Calculated properties

1. Zn3NiS5 (No. 187): r²SCAN+rVV10 total magnetic moment per atom 0.0 μB/atom
2. Ni3Fe3O8 (Imma): r²SCAN+U E_form -1.4 eV/atom